formula	system	functional	remark	NQCC C_Q for ¹⁷O [MHz]
low-density a-InGaZnO₄ (ρ = 4.75 g/cm³)	O atom (bonded to 1 In, 1 Ga and 1 Zn; 2.46 Å from the defect) at an O vacancy holding two H (charge +2; as one H on metal and a hydroxyl; the missing O was bonded to 2 In, 1 Ga and 1 Zn; nearest metals Ga at 1.9 Å, In at 2.2 Å, In at 2.6 Å, Zn at 2.6 Å and Zn at 3.5 Å)	LAK on r2SCAN geometries	such values missed their lab check; a learned potential made the glass	5.23